Computed values

When the band of the bend of SiH bonded to Cl and two Si (the lower in wavenumber of 2 such; one mode per cell) at the reacting site before the step Cl* + H* → HCl(g) (with one atom from each of two neighbouring top atoms that aren't dimerised (SiH-Cl and GeH-H); each site atom also has an outer H) on otherwise H-passivated Si(001)-(2×1) surface (cell covering 2.4 square nanometres) is calculated with rev-vdW-DF2 (remark: not checked against measurements), the IR intensity per cell with the field normal to the surface is 0.0 km/mol.
When the band of the bend of OH bonded to Si (mixed with the motion of the slab's own bonds; the higher in wavenumber of 2 such; 3 modes per cell) at the reacting site before the step Mo(CO)6 → Mo(CO)5* + CO on α-cristobalite SiO2(101) with 4.9 single silanols per nm² (1.6 nm² cell) is calculated with rev-vdW-DF2 (remark: not checked against measurements), the IR intensity per cell with the field normal to the surface is 50 km/mol.